rev-vdW-DF2 gives the reaction CHCHCCH(O)CH2CHCC* → CHCHCCHO* + CH2CHCC* on Rh(100) (remark: not checked against measurements) a ΔE_r (each adsorbed species calculated separately) of -0.87 eV.
RPBE//rev-vdW-DF2 predicts that the reaction cyclo[CH(SiH)CHCHCHCH]* → (Cp)* + SiH* on Co/Si-terminated CoSi2(110) (remark: not checked against measurements) has a ΔE_r (each adsorbed species calculated separately) of -0.63 eV.
rev-vdW-DF2//r2SCAN+rVV10 gives the etch step *RuF4 + *F → RuF5(g) (the Ru is an adatom, and takes F from the terrace) on RuAl(110) at a terrace F density of 1.0 per nm² (1.00 nm² cell) (remark: not checked against measurements; its electronic state is in doubt; r2SCAN+rVV10's magnetism here may be an artefact; the open-shell product is less sure) a ΔE_rxn including desorption of the products of 6.26 eV and a product desorption energy, starting from its lowest-energy adsorption mode found of 5.26 eV.
rev-vdW-DF2 gives the reaction HCOOH* → HCOO* + H* on Mo(321) precovered with 2.7 CH2CHCH2 per nm² (1.11 nm² cell) (remark: not checked against measurements) a ΔE_r (each adsorbed species calculated separately) of -1.31 eV.
rev-vdW-DF2 predicts that the reaction CH3OH* → CH3O* + H* on Ir(100) (remark: not checked against measurements) has a ΔE_r (each adsorbed species calculated separately) of -0.47 eV.
RPBE//r2SCAN+rVV10 gives the etch step *WOF2 + *F → WOF3(g) (the W is an adatom, and takes F from the terrace) on W(110) with 0.9×10¹⁴ F/cm² on its terrace (1.13 nm² cell) (remark: not checked against measurements; the open-shell product is less sure) a ΔE_rxn including desorption of the products of 3.08 eV, a product desorption energy of 2.90 eV and a product desorption energy, starting from its lowest-energy adsorption mode found of 3.22 eV.
r2SCAN+rVV10 gives the etch step (*Si)(*SiH)2SiH + F2(g) → (*Si)(*SiH)SiHF + *SiHF (F2 breaking the Si-Si chain bond) on Si(110), with one H on each top Si atom (1.25 nm² cell) (remark: not checked against measurements; the molecule's second half may instead land elsewhere or escape) an energy change on forming the product from the separated reactants of -6.88 eV.
optB88-vdW//rev-vdW-DF2 gives the reaction Zr(CH3O)(MeCp)2* → Zr(CH3O)(MeCp)* + (MeCp)* on Al-terminated D023-ZrAl3(110) (remark: this method puts whole depositions too far uphill) a ΔE_r (each adsorbed species calculated separately) of -0.16 eV.